Computed values

Task: estimate the r2SCAN result for TiPt₆Sn in R3̄m, #166.
Answer: incompressibility 235 GPa

Q: What does r2SCAN give for K₂CdH₄ in Pnma, #62?
A: The ρ_calc is 2.54 g/cm^3, the E_hull (compound itself excluded from the hull) is -18 meV per atom and the energy of cohesion is 1.97 eV atom⁻¹.

Q: What does r²SCANh give for Cu₂GaBS₄ in I4̄, #82?
A: The formation enthalpy is -0.61 eV atom⁻¹.

Task: estimate the r²SCAN+rVV10 result for CuInSe₂ (copper indium diselenide) in P2/m, #10.
Answer: E_hull (compound itself excluded from the hull) 54 meV per atom

Task: estimate the r2SCAN result for Cs₃Hf₆Zr₄C₅O₁₀ in Cmcm, #63.
Answer: elastic shear modulus 42 GPa and tensile modulus 112 GPa

Task: estimate the r²SCAN+rVV10 result for Cs2S2 in Pbam.
Answer: incompressibility 18 GPa

Q: What does r2SCAN give for K₂Li₄Au₃ in I4/mmm, #139?
A: The elastic shear modulus is 7 GPa and the tensile modulus is 19 GPa.

Task: estimate the HSE06 result for K₂PdS in Cmcm, #63.
Answer: theoretical bandgap energy 1.33 eV

Task: estimate the r²SCAN+rVV10 result for InGa₂Te₃ (201̄) in C2/m, #12.
Answer: ionisation energy 5.24 eV

Q: What does r2SCAN give for GdAg7V8F48 in C2/m?
A: The formation enthalpy is -2.70 eV atom⁻¹.

Q: What does HSE06 give for YBi15O24 in Pm?
A: The theoretical electronic band gap Eg with SOC included is 2.44 eV.

Q: What does r2SCAN give for Au2InAl2Sn in P4/nmm?
A: The ρ_calc is 8.98 g/cm^3, the E_hull (compound itself excluded from the hull) is 36 meV per atom, the energy of cohesion is 3.59 eV atom⁻¹ and the DOS at EF is 0.23 per eV per atom.